LaOSe (P2$_{1}$/c) by HSE06 => total magnetic moment per atom 0.00 μB/atom
CuW3Mo3O18 (P3) by r2SCAN => mass density 5.42 g/cm3, cohesive energy E$_{c}$ 5.88 eV/atom, Fermi-level density of states 0.117 per eV per atom
CaMg$_{3}$ScO$_{4}$N (R3m) by r2SCAN => calculated band-gap energy 3.18 eV
CsYS$_{2}$ (R$\bar{3}$m) by the study of doping limits (r2SCAN+rVV10, against HSE06's band edges) => E$_{F}$ − E$_{V}$ at the p-type doping limit -0.22 eV, n-type doping limit below the conduction band minimum -0.99 eV